r²SCAN+rVV10//rev-vdW-DF2 run on (CH₃)₂NNH₂ adsorbate on Pt(111) (remark: the same calculation in rev-vdW-DF2 missed its lab check) finished: E_ad (negative = bound) = -1.99 eV, energy of formation from CH₄(g), NH₃(g) and H₂(g) = 1.76 eV
RPBE-D3//r²SCAN+rVV10 run on XeF₂ adsorbed on bare rutile-phase TiO₂(110), molecular adsorbate, areal density 0.87 nm⁻² (remark: not checked against measurements; depends on the slab's thickness; at best metastable, as a reacted form is lower in r2SCAN+rVV10) finished: energy of adsorption, negative when adsorption is favorable = -0.62 eV
RPBE-D3//r²SCAN+rVV10 run on hexafluorobutadiene adsorbed on 4H-SiC(0001), with one H on each top Si atom, molecular adsorbate, areal density 1.02 nm⁻² (remark: not checked against measurements) finished: energy of adsorption, negative when adsorption is favorable = -0.24 eV
rev-vdW-DF2 run on AlCl₂I on Al-terminated D0₂₃-ZrAl₃(110) (remark: this method missed its lab check) finished: E_ad (negative = bound) = -2.37 eV, formation energy relative to Al(s), HCl(g), HI(g) and H₂(g) = -5.26 eV
r²SCAN+rVV10//rev-vdW-DF2 run on adsorbed cyclic C(CH₂CH₃)CH₂CH₂CH₂CH on the CoSi₂(110) surface exposing both Co and Si (remark: the same calculation in rev-vdW-DF2 missed its lab check) finished: E_ad (negative = bound) = -1.36 eV, ΔE_form (ref. CH₄(g) and H₂(g)) = 5.29 eV
r²SCAN+rVV10 run on ZrCl₄ + bare WC(0001) (W-terminated) system, molecular adsorbate, areal density 1.14 nm⁻² (remark: this method missed its lab check; partly dissociated, with a bond stretched by over 18%; at best metastable, as a reacted form is lower in r2SCAN+rVV10) finished: energy of adsorption, negative when adsorption is favorable = -2.77 eV
HSE06-D3//r²SCAN+rVV10 run on Ru(EtCp)2 adsorbed on bare hexagonal La2O3(0001), coverage 0.83 per nm², intact (remark: not checked against measurements) finished: energy of adsorption, negative when adsorption is favorable = -1.36 eV
vdW-DF2 run on MoO₂Cl₂ on TiN(111) capped by 1 ML F in the N lattice sites of the next layer, molecular adsorbate, areal density 1.08 nm⁻² (remark: not checked against measurements; partly dissociated, with a bond stretched by over 18%; an idealized termination; at best metastable, as a reacted form is lower in r2SCAN+rVV10; a bond of the surface opens) finished: energy of adsorption, negative when adsorption is favorable = -0.23 eV
rev-vdW-DF2 run on HCl adsorbed on the Si-terminated Mo₃Si(110) surface pre-covered by 11.8 O nm⁻², in-plane cell area 1.35 nm² (remark: this method missed its lab check on clean surfaces; the surface itself rearranges; an adsorbed state may be short-lived; the layer has a lower arrangement that the search missed) finished: E_ad (negative = bound) = -0.37 eV, ΔE_ads relative to the clean surface (positive = weaker adsorption) = -0.08 eV
rev-vdW-DF2 run on CO(ads) on O-precovered Mo(321) with an O areal density of 18.9 × 10^14 cm⁻², in-plane cell area 1.11 nm² (remark: this method missed its lab check on clean surfaces; the surface itself rearranges; the layer rearranges into a higher form than its reference, and a lower one may exist; an adsorbed state may be short-lived; the layer has a lower arrangement that the search missed; may include a further rebuilding of the surface) finished: E_ad (negative = bound) = -0.90 eV, ΔE_ads relative to the clean surface (positive = weaker adsorption) = 1.32 eV
ωB97M-V//r²SCAN+rVV10 run on PH3 adsorbed on GaN(10-10), with one OH on each top Ga and one H on each top N, coverage 1.01 per nm², intact (remark: not checked against measurements) finished: energy of adsorption, negative when adsorption is favorable = -0.37 eV
r²SCAN+rVV10//rev-vdW-DF2 run on Ru(Me-amd)2(CO)2 adsorbed on Ru(0001) precovered with 5.7 CO per nm², 1.59 nm² cell, Me-amd: N,N'-dimethylacetamidinate (remark: the same calculation in rev-vdW-DF2 missed its lab check on clean surfaces) finished: E_ad (negative = bound) = -5.27 eV, ΔE_ads relative to the clean surface (positive = weaker adsorption) = 0.26 eV
ωB97M-V//r²SCAN+rVV10 run on Ti(OiPr)4 adsorbed on Si0.5Ge0.5(100), with OH on each dimer's Si and H on its Ge, on alternate sides of the row, coverage 0.41 per nm², intact (remark: not checked against measurements; one random arrangement of the alloy) finished: energy of adsorption, negative when adsorption is favorable = -1.33 eV
rev-vdW-DF2//r²SCAN+rVV10 run on hexafluorobutadiene adsorbed on bare GaAs(110), coverage 0.74 per nm², intact (remark: the same calculation in r2SCAN+rVV10 missed its lab check) finished: energy of adsorption, negative when adsorption is favorable = -0.86 eV
r²SCAN+rVV10//rev-vdW-DF2 run on SiCl₄ on the Si-terminated TiSi₂(111) slab (Strukturbericht C54, initial Br adatom density 8.8 per nm²), in-plane cell area 1.36 nm² (remark: the same calculation in rev-vdW-DF2 missed its lab check on clean surfaces; the surface itself rearranges; the layer has a lower arrangement that the search missed; may include a further rebuilding of the surface; the layer is metastable) finished: E_ad (negative = bound) = -0.41 eV, ΔE_ads relative to the clean surface (positive = weaker adsorption) = -0.02 eV
ωB97M-V//r²SCAN+rVV10 run on SiI4 adsorbed on bare monoclinic HfO2(-111), coverage 0.76 per nm², intact (remark: not checked against measurements; at best metastable, as a reacted form is lower in r2SCAN+rVV10) finished: energy of adsorption, negative when adsorption is favorable = -1.19 eV
RPBE-D3//r²SCAN+rVV10 run on OH/NiO(100) adsorption system with a bare substrate, molecular adsorbate, areal density 0.73 nm⁻² (remark: not checked against measurements; the gap nearly closes, so it's sensitive to the cell and method; no Hubbard U) finished: energy of adsorption, negative when adsorption is favorable = -2.23 eV
RPBE//rev-vdW-DF2 run on C₂H₆ on Al/Cu-terminated θ-CuAl₂(101) (remark: the same calculation in rev-vdW-DF2 missed its lab check) finished: E_ad (negative = bound) = 0.10 eV, ΔE_form (ref. CH₄(g) and H₂(g)) = 0.93 eV
RPBE//rev-vdW-DF2 run on IrF₄ adsorbate on Ir(100) (remark: the same calculation in rev-vdW-DF2 missed its lab check) finished: E_ad (negative = bound) = -1.59 eV, E_form (ref. Ir(s), HF(g), H₂(g)) = 2.77 eV
r²SCAN+rVV10//rev-vdW-DF2 run on Ni(CO)₄ adspecies on the Al termination of Ni₂Al₃(101̄1) (remark: the same calculation in rev-vdW-DF2 missed its lab check) finished: E_ad (negative = bound) = -2.46 eV, formation energy relative to Ni(s), CH₄(g), H₂O(g) and H₂(g) = 6.86 eV
rev-vdW-DF2//r²SCAN+rVV10 run on atomic N adsorbed on α-quartz SiO2(0001) with 9.7 F per nm², coverage 0.70 per nm² (remark: not checked against measurements; at best metastable, as a reacted form is lower in r2SCAN+rVV10) finished: energy of adsorption, negative when adsorption is favorable = -0.07 eV, adsorption energy E_ads, with ½ E(N₂) as the adsorbate reference = 5.09 eV
optB88-vdW//rev-vdW-DF2 run on Al(C₂H₅)₃ adsorbed on the Al-terminated RuAl(100) surface pre-covered by 11.2 F nm⁻², in-plane cell area 1.07 nm² (remark: the same calculation in rev-vdW-DF2 missed its lab check on clean surfaces; the layer rearranges into a higher form than its reference, and a lower one may exist; it may split as it lands) finished: E_ad (negative = bound) = -1.65 eV
rev-vdW-DF2//r²SCAN+rVV10 run on GaMe3 adsorbed on fluorinated monoclinic ZrO2(001), with 7.5 bridging F per nm², molecular adsorbate, areal density 0.93 nm⁻² (remark: not checked against measurements) finished: energy of adsorption, negative when adsorption is favorable = -0.75 eV
optB88-vdW//rev-vdW-DF2 run on NiCl₂ on Ni-terminated δ-Ni₂Si(100) (b < a < c setting) with 3.8 N(CH₃)₂ nm⁻² preadsorbed, in-plane cell area 1.05 nm² (remark: the same calculation in rev-vdW-DF2 missed its lab check on clean surfaces; the surface itself rearranges; the layer rearranges into a higher form than its reference, and a lower one may exist) finished: E_ad (negative = bound) = -3.28 eV, ΔE_ads relative to the clean surface (positive = weaker adsorption) = 0.51 eV